formula, space group, system, functional, remark, result
HfO2, Pca21, "Si on Hf's site next to Y on Hf's site, charge 0, spin 1/2, about C1 symmetry, nucleus: Hf with 7 O at 2.03 to 2.37 Å, 2.05 Å from the atom with the most spin", PBEsol on HSE06 geometries, "a lower, rearranged state exists; the electron may be partly the host's own", integrated spin magnetization in the atom's Voronoi volume -0.005 electrons
cubic yttrium sesquioxide, -, "pair made of aluminum at the yttrium position and germanium at the yttrium position, charge 0, spin 1/2, on the Y site with 6 O at a mean 2.28 Å and the Y site with 6 O at a mean 2.28 Å, about C1 symmetry, nucleus: Al with 4 O at 1.82 to 1.89 Å, part of the defect, 3.87 Å from the atom with the most spin", DD-PBE0 on HSE06 geometries, this charge is never the stable one, quadrupole coupling constant CQ(²⁷Al) -5.68 MHz; integrated spin magnetization in the atom's Voronoi volume 0.000 electrons
a 3-atom Mn cluster on α-cristobalite SiO2(101) with 2.4 OSiMe3 and 2.4 OH per nm², -, -, r²SCAN+rVV10, "this method missed its lab check; reactions weren't searched for, so a lower one may exist", energy difference E(surface bonds broken) − E(lowest intact form) -3.76 eV
zinc-blende gallium monoarsenide, "F-43m, no. 216", "pair made of carbon at the arsenic position and the gallium vacancy, total magnetic moment 0 μB for q = 0 and 1 μB for q = -1, metastable configuration at q = -1", r2SCAN meta-GGA, "the same atoms are lower as another defect; the pair isn't bound at some charges; one vibration describes it poorly; such barriers missed their lab check, and real ones can be far lower", "ΔEb for electron capture, q = 0 (classical, from potential energy curves along the configuration coordinate) 0.07 eV; non-radiative electron-capture barrier by Marcus theory, starting from charge state 0 0.05 eV"
diamond cubic Si, Fd-3m, "Pt on Si's site next to Se on Si's site, in its lowest form at each charge", r2SCAN meta-GGA, -, "min eig(Pij), elastic dipole tensor, q = +2, EF − E_VBM = 0 (positive for expansion) -3.9 eV; middle of the three eigenvalues of the elastic dipole P, charge state q = +2, Fermi level pinned at the VBM, P > 0 for expansion -3.9 eV; largest eigenvalue of the defect force-dipole tensor at charge +2, with the Fermi level at the valence band edge (positive when the defect expands the lattice) 13.5 eV"
Sr on Hf's site in a stack of monoclinic HfO2(010) between Mo(110) electrodes with 5.6 more O per nm², -, "2.9 Å from the electrode's outer plane at interface 1, at a site bonded to 7 O, 9.4×10¹³ per cm²", r2SCAN meta-GGA, one site in one model; only its sign was checked against measurements, ΔSBH for electrons (positive = increase in effective work function) 0.27 eV
5-atom Zn cluster on the unpassivated (001) surface of β-Mo2N-type tetragonal W2N, -, most stable horizontal arrangement, GGA-PBEsol, "the surface is metastable, as it has a lower form", shortest Zn-Zn distance in the cluster 2.93 angstrom; shortest distance to a surface N atom 2.11 angstrom; cluster net charge from Bader analysis -0.29 e; sum of the Hirshfeld spin moments of the cluster atoms 0.0 Bohr magnetons; cluster–substrate binding energy excluding the relaxation of the detached cluster (positive = bound) 9.59 eV
Ru(Me-amd)(CO)2 adsorbed on Ru(10-15) precovered with 23.6 B per nm², -, "1.69 nm² cell, Me-amd: N,N'-dimethylacetamidinate", optB88-vdW//rev-vdW-DF2, the same calculation in rev-vdW-DF2 missed its lab check on clean surfaces; the search may have missed a lower arrangement of the layer, "energy of formation from Ru(s), CH4(g), NH3(g), H2O(g) and H2(g) 3.85 eV"
wurtzite gallium mononitride, -, "lead at the gallium position, charge state -1, free-carrier scattering neglected, defect concentration 1 × 10²⁰ cm⁻³, directionally averaged", r²SCAN + T-matrix and Boltzmann transport, this method missed its lab check on dopants that give free carriers; the defect's scattering is probably a little low, lattice thermal conductivity at 300 K with defect scattering from force-constant changes only 103 W/m·K
the aqueous cleavage of the Al-N bond of AlF2(H2O)-NHAl(OH)2(H2O) (a cluster model of AlN) by H3PO4, -, "3 further explicit waters, etchant at 1 mol/L, a path on which the metal first binds the new group", ωB97M-V/SMD//B3LYP-D4, "this method missed its lab check; no saddle was found, so a constrained structure stands in for it; includes the metal's uptake of water; the metal may hold too few waters; forms with a further bridge, which can be much lower, were left out", free energy of the second transition state (Al–N bond breaking) relative to the isolated reactants at 25 °C 3.0 kJ mol⁻¹
F adatom on bare InP(110), -, -, transition-state theory on HSE06//r²SCAN+rVV10 with r²SCAN+rVV10's prefactor, the same calculation in r2SCAN+rVV10 missed its lab check on barriers, hopping rate per path in the second easiest direction at 25 °C 0.00017 s⁻¹; hopping rate per path in the second easiest direction at 100 °C 0.31 s⁻¹; hopping rate per path in the second easiest direction at 250 °C 1700 s⁻¹; hopping rate per path in the second easiest direction at 400 °C 190000 s⁻¹
TS of the ligand exchange NbBr5(g) + SiH2Cl2(g) → NbHBr4(g) + SiHBrCl2(g), -, on the S = 0 spin surface, ωB97X-D3(BJ), -, modulus of the imaginary frequency ω‡ 83 cm⁻¹; bond length d_Nb–Si of the additional bond between the two reacting species 3.28 angstrom; bond order (Mayer) of the additional Nb···Si bonding interaction between the reactants 0.20; net Hirshfeld charge on the first reactant moiety 0.11 e